Calculated properties

At the rVV10 level, monoclinic C₄H₁₀Se (P2₁) shows a lowest ω_opt(Γ) (< 0 if imaginary) of 34.72 1/cm.
At the GGA-PBEsol level, rhombohedral Mg₅BeSSe₅ (R3) shows a lowest ω_opt(Γ) (< 0 if imaginary) of 59.40 1/cm, a relative permittivity εr (electronic contribution, averaged over directions) of 4.898, an orientationally averaged refractive index in the long-wavelength limit of 2.213 and a refractive index difference ne − no of 0.028.
At the PET-OMat-S (machine-learned potential) level, cubic Ca-Rh compound Ca₈Rh (Fm3̄m) shows a lowest ω_opt(Γ) (< 0 if imaginary) of 58.36 1/cm.
At the GGA-PBEsol level, tetragonal Cu-Ni-Sn compound Cu₂NiSn (P4/mmm) (-4.5% uniaxial deformation along [110], cell otherwise fixed) shows a lowest ω_opt(Γ) (< 0 if imaginary) of 128.8 1/cm.
According to GGA-PBEsol, cubic ruthenium germanide Ru₃Ge (Fm3̄m) has a lowest ω_opt(Γ) (< 0 if imaginary) of 101.0 1/cm.
At the MACE-MPA-0 (machine-learned potential) level, orthorhombic Mo-Cr compound Mo₅Cr₃ (Cmmm) shows a lowest ω_opt(Γ) (< 0 if imaginary) of 147.6 1/cm.
According to SevenNet-0+D3(BJ) (machine-learned potential), monoclinic indium scandium aluminum oxide In₂ScAlO₆ (C2/m) has a lowest ω_opt(Γ) (< 0 if imaginary) of 28.47 1/cm.
At the r²SCAN level, tetragonal ruthenium cobalt silicide Ru₆CoSi₇ (P4/mmm) shows a lowest ω_opt(Γ) (< 0 if imaginary) of 50.88 1/cm.
According to SevenNet-l3i5 (machine-learned potential), monoclinic Cd₃Cu₃TeS₃Se₂ (Cm) has a lowest ω_opt(Γ) (< 0 if imaginary) of 31.94 1/cm.
At the PET-OMAD-S (machine-learned potential) level, MgHg2Zn3Se6 (Cm) shows a lowest ω_opt(Γ) (< 0 if imaginary) of 13.58 1/cm.
At the GGA-PBEsol level, AuPAs (P213) shows a lowest ω_opt(Γ) (< 0 if imaginary) of 68.74 1/cm.
At the MACE-MPA-0 (machine-learned potential) level, trigonal Ni-Au-Cu-Sn compound Ni₈AuCuSn₂ (P3m1) shows a lowest ω_opt(Γ) (< 0 if imaginary) of 41.34 1/cm.
At the SevenNet-0 (machine-learned potential) level, rhombohedral Ru-Ag-Cu compound Ru₂AgCu₄ (R3m) shows a lowest ω_opt(Γ) (< 0 if imaginary) of 27.81 1/cm.
According to MACE-MPA-0 (machine-learned potential), rhombohedral tantalum gallium oxide TaGaO₂ (R3̄m) has a lowest ω_opt(Γ) (< 0 if imaginary) of 55.52 1/cm.
At the SevenNet-l3i5 (machine-learned potential) level, tetragonal BaCuPS₄ (I4̄) shows a lowest ω_opt(Γ) (< 0 if imaginary) of 32.60 1/cm.
According to GGA-PBEsol, a 2D sheet of zirconium disulfide (ZrS₂) has a lowest ω_opt(Γ) (< 0 if imaginary) of 159.7 1/cm.